Q: What does EAM (force field) give for Ni4Al [Imma]?
A: The volume is 10.9 Å³ per atom.

Q: What does vdW-DF-cx give for a neutral phosphorus-site vacancy (4-fold site) in Y$_{2}$Ir$_{4}$CuP$_{3}$ [P-4m2, No. 115] (40-atom supercell, elemental reference states) (remark: doubtful: it includes the strain energy of another functional's geometry)?
A: The formation energy is 3.53 eV.

Q: What does HSE06 give for VGaF$_{6}$ [P-1, No. 2]?
A: The magnetic moment is 0.25 μB per atom.

Q: What does r²SCAN+SOC give for La4Y4Sc [I4/mmm]?
A: The density of states within about 0.2 eV of the Fermi level is 1.653 states/eV per atom.

Task: estimate the HSE06 result for the (100) surface of BaGa [I4/mmm] (11.0 Å film).
Answer: work function 3.09 eV

Q: What does PBEsol give for ZrTi$_{3}$Ni$_{4}$Ge$_{4}$ [P-43m, No. 215]?
A: The formation energy is -0.76 eV per atom.

Task: estimate the r2SCAN result for a (11-20) slab of Y$_{4}$N$_{3}$ [R-3m, No. 166] (3.5 Å thin film).
Answer: density of states within about 0.2 eV of the Fermi level 0.574 states/eV per atom

Task: estimate the r²SCAN+SOC result for a (110) slab of YbPb [P4/mmm, No. 123] (7.5 Å thin film) (remark: doubtful).
Answer: work function 3.49 eV

Task: estimate the r2SCAN result for Cd2Ge2P3As [C2].
Answer: hole mass (harmonic mean over directions) 0.155 m_e, shear modulus (Hill average) 36.93 GPa, Young's modulus (Hill average) 94.42 GPa, Poisson's ratio (Hill average) 0.278, longitudinal speed of sound in a polycrystal 4.991 km/s and transverse speed of sound in a polycrystal 2.766 km/s

Task: estimate the r2SCAN result for a neutral Se vacancy in ScGeSe [P4/nmm] (24-atom cell).
Answer: mean outward shift of the defect site's first shell of neighbours 0.163 Å and largest shift of a host atom 0.184 Å

Q: What does HSE12s give for Zn substituting for Cd (site 5 of 5) in Cd8Se3Te5 [Cm] (1 in 16)?
A: The calculated widest gap near the Fermi level is 1.462 eV and the calculated gap between filled and empty levels is 1.462 eV.

Q: What does LDA give for Sr3ZnNb2O9 [P-3m1] (remark: doubtful: it includes the strain energy of another functional's geometry)?
A: The formation energy is -3.11 eV per atom.

Task: estimate the r2SCAN result for Mn$_{2}$RuAl$_{5}$ [Imm2, No. 44] (remark: doubtful: it includes the strain energy of another functional's geometry).
Answer: formation energy -0.37 eV per atom

Q: What does r2SCAN give for a (11-20) slab of YRh$_{2}$PdGa$_{4}$ [R-3m, No. 166] (8.4 Å thin film)?
A: The density of states within about 0.2 eV of the Fermi level is 0.475 states/eV per atom.

Q: What does revTPSS give for A15 Zr$_{3}$Au?
A: The density of states within about 0.4 eV of the Fermi level is 1.045 states/eV per atom.

Task: estimate the r²SCAN+SOC result for a neutral germanium-site vacancy in Al$_{5}$Ge [Cmmm, No. 65] (36-atom host supercell, Ge-rich regime) (remark: doubtful: it includes the strain energy of another functional's geometry).
Answer: formation energy 0.17 eV

Q: What does r2SCAN give for MoW$_{2}$Mn$_{6}$Si$_{3}$ [C2/m, No. 12]?
A: The mean distance from W to its 8 nearest neighbours is 2.493 Å and the mean distance from Mo to its 8 nearest neighbours is 2.492 Å.

Q: What does PBEsol give for LaYNi$_{2}$Ge$_{4}$ [Amm2, No. 38]?
A: The density of states within about 0.2 eV of the Fermi level is 0.432 states/eV per atom, the shear modulus (Hill average) is 53.37 GPa, the Young's modulus (Hill average) is 137.5 GPa, the Poisson's ratio (Hill average) is 0.288, the longitudinal speed of sound in a polycrystal is 4.946 km/s and the transverse speed of sound in a polycrystal is 2.700 km/s.

Task: estimate the r²SCAN+SOC result for P substituting for Sb in Ba6PtSb2 [P31m] (1 in 6).
Answer: density of states within about 0.4 eV of the Fermi level 0.849 states/eV per atom

Task: estimate the r2SCAN result for the neutral fluorine interstitial in Ga$_{5}$AlN$_{6}$ [Pmm2, No. 25] (48-atom supercell, elemental reference states).
Answer: formation energy 1.01 eV

Q: What does SevenNet-0 (machine-learned potential) give for A15 V$_{3}$Pd?
A: The elastic constant C11 is 193.9 GPa, the elastic constant C12 is 214.2 GPa and the elastic constant C44 is 46.04 GPa.

Q: What does PBEsol give for a neutral magnesium-on-antimony antisite defect in Mg$_{2}$Pt$_{5}$Sb [Pbam, No. 55] (32-atom supercell)?
A: The density of states within about 0.4 eV of the Fermi level is 0.275 states/eV per atom.

Task: estimate the r2SCAN result for a neutral iron-site vacancy (site 2 of 4) in Hf$_{3}$MoFe$_{8}$ [Cm, No. 8] (36-atom supercell).
Answer: density of states within about 0.4 eV of the Fermi level 0.682 states/eV per atom, spin polarisation near the Fermi level 12.33 %, net spin moment of the cell 48.12 μB and largest spin moment on one atom 2.628 μB

Task: estimate the BEEF-vdW result for a zinc atom occupying an iron lattice site (next to 2 Fe and 10 Mn) in Mn$_{13}$Fe$_{3}$ [Amm2, No. 38] (site fraction 1/6).
Answer: density of states within about 0.4 eV of the Fermi level 1.294 states/eV per atom, spin polarisation near the Fermi level -24.53 %, net spin moment of the cell 104.8 μB and largest spin moment on one atom 3.460 μB